Simulation summary

O vacancy plus added NH near the interface between amorphous HfO₂ and the amorphous InGa₃Zn₂O₈ beneath it, in the amorphous InGa₃Zn₂O₈, 0.7 Å away from interface 1 / TASK (remark: one site in one model; shallow levels aren't counted; the passivant doesn't stay bonded at the defect; the defect moves or rebonds away from this site; includes a wider rearrangement of the stack; a more oxidized form may be more stable) / q(EF = E_VBM), a-InGa₃Zn₂O₈: 6 e